Calculated properties

Calculations on hcp Ru (20-25)[1-210] symmetric tilt grain boundary with RPBE (remark: not checked against measurements) yield a W_sep of 4.32 J m-2.
With GGA-PBEsol, we obtain for the RuAl(110)/O/RuAl(110) sandwich (CsCl-type RuAl, 3.2 O atoms per nm²) (layers listed bottom to top, close-packed directions aligned) (remark: the same calculation in r2SCAN missed its lab check; an idealized interface) a W_sep (weakest cleavage plane) of 3.90 J m-2.
Calculations on hcp Os (20-23)[1-210] symmetric tilt grain boundary with GGA-PBEsol (remark: not checked against measurements) yield a W_sep of 5.96 J m-2.
With r²SCAN, we obtain for the fcc-Cu(111)/hcp-Ru(0001) interface at an interfacial C coverage of 6.8 atoms nm⁻² (stacking from bottom to top, 13:12 coincidence cell, strain ≤ 1.4%, close-packed rows rotated by 16° from one crystal to the next) (remark: this method missed its lab check; an idealized interface) a W_sep (weakest cleavage plane) of 2.84 J m-2.
Calculations on the (201) twin boundary of monoclinic HfO2 with r²SCAN (remark: not checked against measurements; the cut leaves faces that lie above the crystal's plain ones) yield a W_sep of 2.71 J m-2.
Calculations on the Σ7 (111) twist grain boundary in fcc Al with GGA-PBEsol (remark: not checked against measurements) yield a W_sep of 1.68 J m-2.
Calculations on the Σ17 (223)[1-10] symmetric tilt grain boundary in fluorite CoSi2 with GGA-PBEsol (remark: not checked against measurements; may include another fault beside the boundary; a lower structure may exist; the work of separation may be too high; may not be converged; may depend on the cell's size; the boundary is a wide layer) yield a W_sep of 2.81 J m-2.
With r²SCAN, we obtain for the Σ83 (735)[11-2] symmetric tilt grain boundary in rock-salt TiC (remark: not checked against measurements) a W_sep of 3.74 J m-2.
Calculations on the Σ9 (5 5 11)/(1 1 13)[1-10] asymmetric tilt grain boundary in fcc Ir with RPBE (remark: not checked against measurements) yield a W_sep of 3.91 J m-2.
Calculations on the C54 TiSi2(001) / 7.7 F atoms per nm² / bcc Mo(110) junction (bottom-to-top sequence, commensurate at 4:11 surface unit cells, largest strain 2%, close-packed rows of consecutive crystals misoriented by 13°, indexed with a < b < c) with RPBE (remark: the same calculation in r2SCAN missed its lab check; an idealized interface; the parted faces rebuild; a lower structure may exist) yield a W_sep (weakest cleavage plane) of 0.92 J m-2.
Calculations on the (30-32)[1-210] symmetric tilt grain boundary in hcp Re with r²SCAN (remark: not checked against measurements) yield a W_sep of 5.68 J m-2.
Calculations on the Σ17 (223)[1-10] symmetric tilt grain boundary in bcc W with RPBE (remark: not checked against measurements) yield a W_sep of 4.63 J m-2.
Calculations on the rock-salt TiN Σ3 (22-1)/(001)[1-10] asymmetric tilt grain boundary with r²SCAN (remark: not checked against measurements) yield a W_sep of 2.31 J m-2.
With r²SCAN, we obtain for the Σ25 (710)[001] symmetric tilt grain boundary in diamond-cubic Si (remark: not checked against measurements) a W_sep of 2.37 J m-2.
With RPBE, we obtain for the Al-terminated θ-CuAl2(110) / 8.2 H atoms per nm² / Al2-terminated θ-CuAl2(110) junction (listed from the bottom up, close-packed rows parallel) (remark: the same calculation in r2SCAN missed its lab check; an idealized interface) a W_sep (weakest cleavage plane) of 1.28 J m-2.
With GGA-PBEsol, we obtain for the NiAl(110)/C/NiAl(110) sandwich (CsCl-type NiAl, 3.4 C atoms per nm²) (layers listed bottom to top, close-packed directions aligned) (remark: the same calculation in r2SCAN missed its lab check; an idealized interface) a W_sep (weakest cleavage plane) of 3.32 J m-2.
Calculations on the bcc Mo(110) / 7.1 C atoms per nm² / bcc W(110) junction (listed from the bottom up, strained by up to 0.3%, close-packed rows parallel) with RPBE (remark: the same calculation in r2SCAN missed its lab check; an idealized interface; a lower structure may exist) yield a W_sep (weakest cleavage plane) of 4.46 J m-2.
With GGA-PBEsol, we obtain for the Σ83 (119)[1-10] symmetric tilt grain boundary in diamond-cubic C (remark: not checked against measurements; a lower structure may exist; may not be converged) a W_sep of 7.39 J m-2.
Calculations on the (212) twin boundary in rutile TiO2 with GGA-PBEsol (remark: not checked against measurements; may depend on the cell's size) yield a W_sep of 1.33 J m-2.
Calculations on the Mo-terminated A15 Mo3Si(001) / 2.8 O atoms per nm² / Mo2Si-terminated A15 Mo3Si(001) junction (listed from the bottom up, close-packed rows parallel) with r²SCAN (remark: this method missed its lab check; an idealized interface) yield a W_sep (weakest cleavage plane) of 3.77 J m-2.
Calculations on the Pd3Si-terminated Fe2P-type Pd2Si(0001) / 2.8 O atoms per nm² / Pd3Si2-terminated Fe2P-type Pd2Si(0001) junction (lower layer first, close-packed directions parallel, aligned electrodes) with r²SCAN (remark: this method missed its lab check; an idealized interface; the parted faces rebuild; a lower structure may exist) yield a W_sep (weakest cleavage plane) of 2.53 J m-2.
Calculations on the (10-12) twin boundary in WC-type TaN with GGA-PBEsol (remark: not checked against measurements) yield a W_sep of 5.58 J m-2.
Calculations on the MnP-type NiSi(010) / 28.1 O atoms per nm² / MnP-type NiSi(010) junction (listed from the bottom up, close-packed rows parallel) with RPBE (remark: the same calculation in r2SCAN missed its lab check; an idealized interface; the parted faces rebuild; a lower structure may exist) yield a W_sep (weakest cleavage plane) of 0.70 J m-2.
Calculations on the Σ97 (5 5 12)[1-10] symmetric tilt grain boundary in bcc Mo with RPBE (remark: not checked against measurements) yield a W_sep of 4.17 J m-2.